According to optPBE-vdW, Pt₃Hf₅ [P4̄m2] has a calculated band gap of 0.00 eV.

According to SCAN+rVV10, CuNiLa₂ [Amm2] has a calculated band gap of 0.00 eV.

At the SCAN+rVV10 level, ZnAuLaSb₂ [P3m1] shows a calculated band gap of 0.00 eV.

According to r2SCAN+SOC, ZnRu₂Ti₃ [P4/mmm] has a calculated band gap of 0.00 eV.